Simulation summary

Crystal	Space group	System	Theory	Result
In$_{2}$Al$_{2}$N$_{3}$As	Cmm2	at p = 1.5 GPa	LDA	V/N 14.9 Å^3/atom
ZrPtIn	F-43m	-	HSE06	calculated band gap 0.00 eV